near-interfacial V_O in an amorphous SiO$_{2}$/InGaZnO$_{4}$ bilayer, both layers amorphous, mixed Ga/In/Zn coordination (1/1/2), 3.3 Å inside a-InGaZnO$_{4}$ from interface 1 | HISS (remark: one site in one model; includes a wider rearrangement of the stack; not converged with the cell's size; a lower structure may be missing; the same calculation in HSE06 missed its lab check) | effective correlation energy U (negative for negative-U behavior), charge state +1 -0.62 eV
interstitial O$_{2}$ molecule in 2:1:1 amorphous In-Ga-Zn oxide (ratio In:Ga:Zn), cavity-adjacent site, triplet η¹-O$_{2}$ on In when q = 0, r(In–O) = 2.43 Å, terminal O not metal-coordinated | HISS (remark: a learned potential made the glass; not checked against measurements, and a related check on crystals missed; one site in one model) | effective correlation energy U 0.74 eV
near-interfacial V_O in an amorphous HfO$_{2}$/InGa$_{3}$Zn$_{2}$O$_{8}$ bilayer, both layers amorphous, mixed Ga/Hf/Zn coordination (1/1/1), 0.7 Å inside a-InGa$_{3}$Zn$_{2}$O$_{8}$ from interface 2 | DFT-r2SCAN (remark: one site in one model; not converged with the cell's size; a lower structure may be missing; the same calculation in HSE06 missed its lab check) | effective correlation energy U (negative for negative-U behavior), charge state +1 -1.09 eV
+2 charged peroxide defect (self-trapped holes) in amorphous indium gallium zinc oxide (In:Ga:Zn = 1:2:1), in a few-Å radius around an O site at the VB edge, original nearest neighbors Zn 1.89 Å, Zn 1.92 Å, Zn 1.94 Å | HISS (remark: a learned potential made the glass; not checked against measurements, and a related check on crystals missed; a single hole may be bound too weakly; one site in one model; includes a lasting rearrangement of the glass) | effective correlation energy U -1.47 eV
interstitial O$_{2}$ in amorphous In-Ga-O (In:Ga = 1:2), cavity-adjacent position occupied in the 0 charge state by spin-triplet O$_{2}$, both O atoms uncoordinated by metal | HISS (remark: a learned potential made the glass; not checked against measurements, and a related check on crystals missed; one site in one model) | effective correlation energy U 1.01 eV
interstitial H near the Si(001)/Si$_{3}$N$_{4}$ interface, 0.2 Å from interface 2 into the Si, q = +1: bonded to 1 N, q = -1: bonded to 1 Si | HISS (remark: one site in one model; includes a wider rearrangement of the stack; its depth differs with its charge; the same calculation in HSE06 missed its lab check) | effective correlation energy U (negative for negative-U behavior), charge state 0 -3.50 eV
peroxide defect (q = +2) formed by hole self-trapping in amorphous In-Zn oxide with In:Zn = 1:3, on atoms within a few Å of an O site at the top of the valence band, originally bonded to Zn at 1.98 Å, Zn at 1.98 Å, In at 2.07 Å, Zn at 2.14 Å | DD-PBE0 (remark: a learned potential made the glass; not checked against measurements, and a related check on crystals missed; a single hole may be bound too weakly; one site in one model) | effective correlation energy U -0.84 eV
N occupying the oxygen site in amorphous 1:4:1 In-Ga-Zn oxide, site average | DFT-HSE06 (remark: a learned potential made the glass; not checked against measurements, and a related check on crystals missed; a single hole may be bound too weakly) | effective correlation energy U 0.01 eV